First-principles data

According to HISS, N_O + F near the interface of amorphous HfO₂ on amorphous In₂O₃ (5.5 Å into the amorphous In2O3 from interface 1) (remark: one site in one model; includes a wider rearrangement of the stack; a lower state of another sort isn't counted; an unsure charge correction; its depth differs with its charge; not checked against measurements) has an energy released on binding a free F atom, with the defect in charge state +5 both before and after of 2.53 eV.

According to HISS, a •N≡Si2Ga dangling bond with an added F, near the interface of Si₃N₄ on polar-face Al₀.₂₅Ga₀.₇₅N (1.3 Å into the amorphous Si3N4 from interface 1, the metal face, (0001), of Al0.25Ga0.75N against Si3N4) (remark: one site in one model; the site was built around H, so may be tight; a lower structure may be missing; the passivant also bonds to other atoms; not checked against measurements) has a binding energy relative to an isolated F atom (positive if bound) with the Fermi level at the valence band maximum of Al₀.₂₅Ga₀.₇₅N of 0.24 eV.

At the HSE06 level, a Si dangling bond (backed by three Si, a centre of the Pb family) with added F near the interface of SiO2 on Si(001) (model 2) (1.1 Å into the Si from interface 1) (remark: one site in one model; the site was built around H, so may be tight; a lower structure may be missing; not checked against measurements) shows an energy released on binding a free F atom, with the defect in charge state 0 both before and after of 5.45 eV, a fluorine binding energy referenced to the free atom for a Fermi level at the silicon valence band edge (positive when bound) of 5.45 eV, a binding energy relative to an isolated F atom with the Fermi level at Si midgap (positive = bound) of 5.45 eV and a F detachment energy to a free atom (electron chemical potential at the Si conduction band bottom, positive if bound) of 5.31 eV.

According to HSE06, an O vacancy with added F near the interface of monoclinic HfO2(001) on amorphous SiO2 (0.2 Å into the monoclinic HfO2 from interface 1) (remark: one site in one model; the defect moves or rebonds away from this site; includes a wider rearrangement of the stack; its depth differs with its charge; not checked against measurements) has an energy released on binding a free F atom, with the defect in charge state +1 both before and after of 7.02 eV, an energy released on binding a free F atom, with the defect in charge state -1 both before and after of 6.21 eV, a binding energy (positive if bound) relative to a free F atom (Fermi level at the VBM of monoclinic HfO2) of 0.61 eV, a binding energy (positive if bound) relative to a free F atom (Fermi level at mid-gap of monoclinic HfO2) of 3.45 eV and a binding energy (positive if bound) relative to a free F atom (Fermi level at the CBM of monoclinic HfO2) of 6.10 eV.